Calculated properties

GeSe4Sr2 (space group Ama2), Sb-for-Ge substitution (Sb_Ge)
functional: r2SCAN+rVV10 with HSE06 band edges
unpaired electrons (charge +1): 0.00
unpaired electrons (charge 0): 1
unpaired electrons (charge -1): 0.00